First-principles data

PW91 run on Ag3Cu2In (space group P-6m2, hexagonal), +3% biaxial strain in the (0001) plane, other dimensions held (remark: doubtful) finished: density of states within about 0.2 eV of the Fermi level = 0.272 states/eV per atom, energy relative to the unstrained cell = 18.70 meV/atom